Simulation summary

NaCaSiO4H (space group P21, monoclinic) | DFT-HSE06 | computed Eg: 6.3 eV
Ag3Pd2Y2 (space group C2/m, monoclinic) | DFT-r2SCAN | smallest palladium–palladium separation d_min: 2.66 angstrom | dNN(Pd–Ag): 2.76 angstrom | dNN(Y–Pd): 2.81 angstrom